DFT results

PBEsol+U+V (U and V by linear response) run on Mg2MnNSb (P4/mmm, tetragonal), element: Mn finished: PBEsol+U+V max. site moment = 4.00 μB
PBEsol+U+V (U and V by linear response) run on silver manganese zirconium sulfide (Ag2MnZrS4) (Pm, monoclinic), element: Mn finished: PBEsol+U+V max. site moment = 4.37 μB
PBEsol+U+V (U and V by linear response) run on Cr2NiS2Se2 (C2/m, monoclinic), element: Ni finished: PBEsol+U+V max. site moment = 3.20 μB